With r²SCAN, we obtain for LuPdGa2 (Cmcm, #63) a calculated band gap of 0.0 eV.
Calculations on Ba3CdTa2O9 (P-3m1) with r²SCAN yield an electronic dielectric constant of 4.38, a minimum optical phonon frequency at q = 0 of 74 cm-1 and a max. Gamma-point phonon frequency (incl. LO/TO splitting) of 833 cm-1.
Calculations on Fe6ZnInN2 (R-3m, #166) with r²SCAN yield a magnetic moment per atom of 0.0 μB per atom.
With G0W0 from r²SCAN, with spin-orbit coupling where it matters, at 300 K, we obtain for AgAlSeS (I2_12_12_1, #24) (start: r²SCAN, carriers: holes) a m*_DOS (holes, G0W0) of 1.54 mₑ.
With r²SCAN, we obtain for LaPdCd (P-62m, #189) a calculated band gap of 0.0 eV.
Calculations on Tb2Rh2Ge (C2/c, #15) with phonons alone in r²SCAN, at 300 K yield an electron mean free path λ at 300 K (r2SCAN, with any SOC correction) of 2.2 nm and a r2SCAN electron-phonon resistivity at 300 K, SOC-corrected where applicable of 98.43 uOhm cm.
Calculations on CuBC4N4 (P-43m) with r²SCAN+rVV10 yield a bulk elastic modulus of 71 GPa.
Calculations on CaLaMgTaO6 (P2_1, #4) with r²SCAN yield a shear modulus G of 83 GPa and a modulus of elasticity of 211 GPa.
Calculations on AgZnGaTe3 (C222_1, #20) with r²SCAN yield a high-frequency dielectric constant ε∞ (r2SCAN) of 9.32.
Calculations on CsCdP (P6_3/mmc, #194) with MPB, on r²SCAN with the gap of HSE06 yield a min. pitch of two adjacent waveguides operating at 1550 nm of 1102 nm.
Calculations on ilmenite-type ZnGeO3 (R-3) with r²SCAN yield a D_calc of 6.26 g/cc, a decomposition energy (negative if stable) of 16 meV atom⁻¹ and a cohesive energy per atom of 4.53 eV per atom.
Calculations on ScAgAl2(210) surface (P4/mmm, #123) with r²SCAN yield an E_vac − EF of 3.9 eV.